DFT results

cubic intermetallic ZrWNb₂ in Fm3̄m, cubic, at the lattice parameters of ZrWMo₂ by GGA-PBEsol → theoretical band gap 0.00 eV
SrAg2O2 in I41/amd by HSE → theoretical band gap 2.72 eV
TaPt2SSe5 in P3m1, at 2 GPa by HSE06+D3(BJ) → theoretical band gap 0.00 eV
tetragonal intermetallic Pt₂NiIn in P4/mmm, tetragonal by MS1 → theoretical band gap 0.00 eV